Relaxed structures from a DFT study of self-trapped holes (a peroxide at charge +2) in amorphous In-Zn oxide (In:Zn = 5:1)

They can include metastable forms and reference structures, such as a clean host or a free molecule. Learned potentials proposed many of the starting structures, and made any amorphous part.

A periodic cell (In60O102Zn12, charge +2), relaxed in r2SCAN:
174
Lattice="13.2563 0 0 0 13.2563 0 0 0 13.2563" pbc="T T T"
In 2.257 7.951 0.015
In 7.892 5.468 0.065
O 3.218 12.369 0.126
O 9.986 1.507 0.15
In 1.289 3.535 0.547
O 10.869 11.95 0.587
O 11.465 8.322 0.701
In 4.385 5.397 0.778
In 11.879 0.671 0.895
O 9.665 6.221 0.871
O 3.161 9.646 0.883
O 6.23 6.677 1.034
In 4.171 0.921 1.069
O 7.752 3.576 1.132
O 0.709 13.006 1.141
Zn 9.55 8.495 1.271
O 0.268 9.862 1.353
In 1.804 11.233 1.423
In 6.431 11.178 1.456
O 13.102 2.286 1.688
O 3.221 6.94 1.66
O 4.689 3.653 1.911
In 9.355 2.321 2.004
O 12.441 5.752 2.064
O 5.356 12.912 2.346
O 1.547 4.17 2.528
O 0.14 6.799 2.487
O 8.075 11.795 2.563
O 10.612 0.656 2.69
In 12.312 8.652 2.711
O 5.707 9.676 2.721
In 10.16 11.73 2.664
O 3.072 1.276 2.833
In 3.733 8.921 2.766
In 9.686 5.789 2.923
O 8.599 7.839 2.887
O 10.458 9.69 2.851
In 0.96 0.841 2.971
In 6.588 3.572 2.966
O 10.51 3.842 2.955
Zn 1.925 6.169 2.966
In 6.702 7.149 2.965
O 7.693 1.823 3.202
In 12.634 3.77 3.187
O 2.738 11.01 3.326
In 3.343 3.411 3.536
O 7.615 5.327 3.519
O 12.903 12.433 3.522
In 7.096 13.189 3.736
O 11.018 7.134 4.01
O 2.279 8.077 4.027
In 3.912 12.799 4.078
O 5.173 7.665 4.183
O 12.988 1.906 4.415
O 2.865 5.322 4.491
O 5.224 3.583 4.584
In 9.57 8.693 4.595
O 12.878 9.493 4.625
In 0.957 11.237 4.623
In 11.477 0.357 4.651
O 10.296 11.917 4.775
In 5.902 9.67 4.929
O 5.635 11.735 4.858
O 1.971 13.083 4.865
O 12.748 4.679 5.235
O 2.248 2.725 5.263
In 3.569 7.109 5.433
O 7.896 9.701 5.369
Zn 0.981 8.32 5.49
O 7.92 0.04 5.643
O 4.786 0.821 5.574
In 11.544 6.378 5.922
In 1.502 4.618 5.98
In 0.931 1.16 6.091
O 10.612 1.687 6.105
O 8.012 3.667 6.098
In 6.074 4.655 6.077
O 9.54 7.012 6.244
In 8.975 11.406 6.299
Zn 11.714 3.331 6.438
O 4.429 8.943 6.388
O 1.396 10.141 6.41
O 1.664 6.706 6.519
O 10.23 9.626 6.549
O 12.808 12.772 6.547
In 8.534 1.788 6.686
In 3.719 2.191 6.651
In 12.274 9.924 6.734
In 6.003 12.817 6.731
O 4.428 6.029 6.956
O 7.044 6.229 6.963
O 12.57 7.824 7.018
In 8.824 5.176 7.266
O 13.013 2.303 7.444
O 10.936 4.852 7.402
O 5.094 3.421 7.55
In 3.09 10.09 7.724
O 7.407 11.594 7.733
O 2.416 0.934 7.794
O 2.224 3.783 7.785
In 9.007 8.275 7.828
In 11.394 0.672 7.918
In 5.635 7.542 7.887
O 4.603 11.701 7.932
O 6.984 1.023 8.009
O 10.118 12.125 8.097
Zn 0.532 12.226 8.207
In 0.787 7.062 8.382
O 7.132 8.81 8.418
O 9.583 1.507 8.648
In 3.792 4.889 8.596
O 12.605 10.647 8.658
O 7.753 3.789 9.044
O 1.718 8.762 9.033
In 1.135 2.133 9.078
O 9.133 6.269 9.123
O 4.542 9.097 9.093
O 2.045 11.442 9.101
In 6.087 2.524 9.162
In 6.158 10.564 9.154
In 8.425 12.955 9.216
O 12.931 0.401 9.336
In 3.585 12.87 9.419
O 13.062 5.775 9.571
O 5.46 6.178 9.609
O 9.761 9.006 9.597
In 11.055 5.404 9.655
In 10.772 10.756 9.725
O 2.551 6.166 9.788
O 5.016 1.048 10.111
O 4.464 3.725 10.246
In 7.396 5.554 10.213
In 3.315 8.046 10.326
In 9.119 2.689 10.41
O 11.019 3.454 10.382
In 0.724 10.175 10.389
O 7.685 11.318 10.386
O 2.334 0.829 10.629
O 1.095 3.266 10.763
O 4.891 11.696 10.793
O 10.367 12.468 10.912
O 7.999 0.951 11.008
Zn 12.212 13.035 11.023
In 1.136 5.327 11.226
O 11.999 9.667 11.169
Zn 4.514 5.451 11.286
In 9.552 8.017 11.394
Zn 6.133 0.003 11.519
In 3.631 2.314 11.463
Zn 12.45 2.97 11.548
O 10.831 6.442 11.48
O 2.417 9.493 11.607
O 8.097 4.058 11.673
O 7.618 7.035 11.758
O 0.302 11.732 11.836
O 4.169 7.306 12.138
Zn 7.645 10.502 12.095
O 12.731 1.188 12.264
In 1.439 0.196 12.43
O 0.674 7.049 12.404
In 4.035 10.67 12.372
O 5.772 4.751 12.589
In 9.174 13.059 12.556
O 5.364 1.561 12.732
O 12.955 4.47 12.742
O 2.784 4.717 12.683
Zn 6.028 7.893 12.729
Zn 6.668 2.992 12.799
O 9.035 9.407 12.854
O 5.935 9.844 12.963
O 7.264 12.292 13.028
In 12.059 10.289 13.126
O 2.542 1.905 13.24
In 11.959 6.365 13.242

A periodic cell (In60O102Zn12, charge +2), relaxed in HSE06:
174
Lattice="13.2563 0 0 0 13.2563 0 0 0 13.2563" pbc="T T T"
In 7.878 5.444 0.066
O 3.197 12.364 0.149
O 9.995 1.491 0.181
In 1.308 3.551 0.539
O 10.867 11.944 0.6
O 11.464 8.329 0.71
In 4.391 5.385 0.782
In 11.89 0.673 0.91
O 9.626 6.232 0.873
O 3.082 9.636 0.879
O 6.234 6.653 1.042
In 4.154 0.894 1.067
O 7.751 3.562 1.136
O 0.711 13.038 1.143
Zn 9.536 8.46 1.261
O 0.183 9.951 1.399
In 1.763 11.248 1.432
In 6.427 11.204 1.465
O 3.242 6.941 1.646
O 13.12 2.301 1.687
O 4.7 3.68 1.936
In 9.366 2.316 2.013
O 12.464 5.791 2.068
O 5.36 12.935 2.356
O 1.559 4.184 2.515
O 0.11 6.822 2.541
O 8.063 11.8 2.58
O 10.625 0.646 2.692
In 12.293 8.685 2.719
In 3.721 8.943 2.744
O 5.639 9.754 2.728
In 10.14 11.725 2.668
O 3.074 1.29 2.826
O 10.529 3.842 2.928
In 9.696 5.778 2.904
Zn 1.928 6.189 2.948
O 8.569 7.838 2.893
O 10.438 9.686 2.875
In 0.971 0.864 2.974
In 6.597 3.555 2.969
In 6.712 7.075 2.978
O 7.705 1.818 3.2
In 12.647 3.783 3.174
O 2.715 11.047 3.315
In 3.351 3.431 3.54
O 7.654 5.29 3.505
O 12.942 12.466 3.544
In 7.099 13.195 3.745
O 10.971 7.114 4.029
O 2.327 8.082 4.023
In 3.916 12.815 4.085
O 5.207 7.679 4.159
O 12.994 1.921 4.406
O 2.868 5.337 4.483
In 11.491 0.362 4.642
O 5.242 3.607 4.578
In 9.536 8.678 4.593
O 12.896 9.509 4.632
In 0.975 11.27 4.641
O 10.293 11.94 4.768
In 5.905 9.686 4.901
O 5.632 11.752 4.867
O 1.993 13.109 4.888
O 12.759 4.69 5.234
O 2.255 2.746 5.259
O 7.893 9.724 5.347
In 3.612 7.104 5.416
Zn 1.028 8.344 5.473
O 7.92 0.048 5.645
O 4.783 0.821 5.598
In 11.53 6.372 5.922
In 1.515 4.644 5.968
In 0.922 1.182 6.083
O 10.621 1.678 6.102
In 6.08 4.612 6.111
O 8.023 3.658 6.152
O 9.539 7.031 6.29
In 8.982 11.411 6.287
Zn 11.722 3.336 6.444
O 4.456 8.94 6.369
O 1.431 10.151 6.393
O 1.689 6.726 6.516
O 10.222 9.63 6.547
O 12.814 12.799 6.537
In 8.553 1.778 6.693
In 3.693 2.178 6.65
In 12.266 9.884 6.71
In 6.014 12.818 6.733
O 4.433 6.024 6.957
O 7.038 6.199 6.962
O 12.573 7.806 6.994
In 8.827 5.195 7.28
O 13.011 2.3 7.447
O 10.927 4.862 7.398
O 5.069 3.396 7.549
In 3.109 10.079 7.706
O 7.423 11.589 7.724
O 2.399 0.952 7.799
O 2.215 3.808 7.767
In 9.017 8.3 7.85
In 11.398 0.663 7.906
In 5.65 7.517 7.886
O 4.614 11.699 7.939
O 7.001 1.01 8.007
O 10.122 12.117 8.109
Zn 0.524 12.215 8.189
In 0.789 7.076 8.36
O 7.132 8.802 8.41
O 9.595 1.498 8.641
In 3.786 4.88 8.591
O 12.614 10.615 8.618
O 1.732 8.755 9.023
In 1.126 2.132 9.076
In 6.073 2.497 9.139
O 7.719 3.764 9.069
O 4.55 9.076 9.063
In 6.144 10.557 9.117
O 2.05 11.432 9.07
O 9.123 6.249 9.155
In 8.438 12.947 9.207
O 12.921 0.387 9.324
In 3.576 12.844 9.433
O 13.048 5.839 9.574
O 5.453 6.146 9.604
O 9.73 9.035 9.63
In 11.056 5.414 9.676
In 10.82 10.739 9.716
O 2.569 6.151 9.811
O 5.051 1.001 10.099
O 4.437 3.682 10.232
In 7.37 5.521 10.228
In 3.329 8.04 10.3
In 9.101 2.69 10.396
O 10.977 3.483 10.406
In 0.764 10.187 10.386
O 7.537 11.417 10.413
O 2.348 0.836 10.629
O 1 3.288 10.719
O 4.815 11.67 10.809
O 10.38 12.411 10.931
O 8.056 0.937 11.005
Zn 12.225 13.025 11.024
In 1.117 5.327 11.213
O 12.059 9.704 11.163
Zn 4.459 5.414 11.287
In 9.503 7.976 11.384
In 3.721 2.224 11.454
O 10.848 6.471 11.491
Zn 6.182 13.158 11.474
Zn 12.421 2.981 11.565
O 2.436 9.468 11.586
O 8.082 4.048 11.68
O 7.597 7.004 11.757
O 0.352 11.753 11.819
O 4.182 7.315 12.114
Zn 7.631 10.5 12.095
O 12.715 1.185 12.271
In 1.434 0.224 12.434
O 0.69 7.046 12.413
In 4.002 10.662 12.399
O 5.744 4.73 12.584
In 9.202 13.063 12.556
O 5.376 1.514 12.745
O 2.762 4.775 12.696
Zn 6.025 7.892 12.747
Zn 6.658 2.976 12.815
O 12.964 4.483 12.755
O 9.003 9.367 12.829
O 5.909 9.857 12.989
O 7.314 12.274 13.048
In 12.041 10.29 13.122
O 2.564 1.926 13.213
In 11.994 6.395 13.236
In 2.316 7.898 13.228
